DFT results

Calculations on Cd₂AgAtO₆ in R3 with r²SCAN yield a V/N of 14 A^3/atom.
Calculations on a substitutionally disordered alloy of YGa₀.₂₆₇Si₀.₇₃₃ in Cmcm with r²SCAN yield a V/N of 22 A^3/atom.